Simulation summary

r2SCAN gives BiVO₄ [P2₁/c] a bulk modulus of 56 GPa. Experimentally, BiVO4 (C2/c) has a bulk modulus of 150 GPa. r2SCAN predicts that In₂O [P2₁/m] has a net moment of 0.0 μB per atom. r2SCAN gives VBe₁₂ [I4/mmm] a largest atomic moment of 0.81 μB, a magnetisation of 0.00 T, a size of the spin polarisation at Fermi level of 0.00 % and a lead of parallel spins over the best other order of -18 meV per magnetic atom. r2SCAN predicts that Co₄NiPt₃ [I4/mmm] has a bulk modulus of 224 GPa. r2SCAN+rVV10 gives RhVS₃ [P2/m] an energy of formation of -0.9 eV per atom. r2SCAN+rVV10 gives V₃AlBi [R3̄m] an energy of formation of 0.1 eV per atom. r2SCAN gives Sc₂Zr₂O₇ [Amm2] an electronic permittivity by r2SCAN of 4.73. HSE06 predicts that Y5AsP3 [R3m] has a density of 4.53 g/cm³ and an energy above competing phases of 34 meV/atom. r2SCAN+U gives Cu₈Cr₄Ge₇O₂₄ [P2/m] an energy of formation of -1.6 eV per atom. r2SCAN gives LuYMgSnO6 [R3] an energy of formation of -3.1 eV per atom. r2SCAN predicts that Mn₂SbAs [P6̄m2] has a volume of 20 Å³ per atom. r2SCAN predicts that Bi₅Mn₇O₁₈ [P1̄] has a volume of 13 Å³ per atom. r2SCAN+rVV10 predicts that BaIn₂Sb₂ [R3̄m] has a bulk modulus of 40 GPa. r2SCAN gives Fe2PdAg [I4/mmm] a density of 9.50 g/cm³, an energy above competing phases of 221 meV/atom, a cohesive energy of 3.93 eV/atom and a states at Fermi level of 0.69 per eV per atom. r2SCAN gives perovskite BaZrS₃ a density of 4.29 g/cm³, an energy above competing phases of -26 meV/atom and a cohesive energy of 5.46 eV/atom. r2SCAN gives Heusler Fe₂TiGa an energy of formation of -0.2 eV per atom. HSE06 gives RaAc₂O₄ [Pnma] an energy of formation of -3.1 eV per atom. r2SCAN predicts that W6TcSi2 [I4/mmm] has a shear modulus of 163.6 GPa and a Young's modulus of 414 GPa. HSE06 gives KCrTe₂ [R3̄m] a calculated least direct gap of 1.51 eV. r2SCAN gives Zr2TiN4 [P4122] a volume of 13 Å³ per atom. HSE06 predicts that CaAs₂O₆ [P3̄1m] has a calculated band gap of 5.7 eV. r2SCAN predicts that Ag2IrWO6 [P-1] has a volume of 14 Å³ per atom. r2SCAN+rVV10 gives YScHfSe₅ [P2/c] a net moment of 0.0 μB per atom. r2SCAN predicts that Ba₃ZrO₅ [P4/mmm] has a net moment of 0.0 μB per atom.